{"formula": "beta-Zn2V2O7", "sg": "C2/m", "xc": "r2SCAN", "formation energy per atom [eV atom⁻¹]": -2.22}
{"formula": "Mg₅Ca₂Si₈O₂₂F₂(100)", "sg": "C2/m, #12", "xc": "r2SCAN", "surface energy per unit area [J/m^2]": 1.09}
{"formula": "LiKTe", "sg": "P4/nmm, #129", "xc": "r2SCAN", "mass density [g/cc]": 3.20, "E_hull (compound itself excluded from the hull) [meV atom⁻¹]": -57, "cohesive energy Ec [eV atom⁻¹]": 2.83}
{"formula": "WIr2", "sg": "Pnma", "xc": "r2SCAN", "shear modulus [GPa]": 209, "Young's modulus (Y) [GPa]": 527}
{"formula": "FeIr4", "sg": "I4/m", "case": "(120) surface", "xc": "r2SCAN", "surface energy per unit area [J/m^2]": 2.93}
{"formula": "Sc2GeO2", "sg": "I4/mmm", "xc": "r2SCAN", "formation energy per atom [eV atom⁻¹]": -2.56}
{"formula": "YBiTe3", "sg": "R3m", "xc": "r2SCAN+rVV10", "shear modulus [GPa]": 20, "Young's modulus (Y) [GPa]": 48}
{"formula": "CoFe₆Ge", "sg": "R3̄m, #166", "xc": "r2SCAN with spin-orbit coupling, self-consistent", "magnetic anisotropy constant K (r²SCAN, self-consistent) [MJ/m³]": 0.72, "MCA energy per magnetic atom calculated self-consistently with r²SCAN [meV]": 0.061}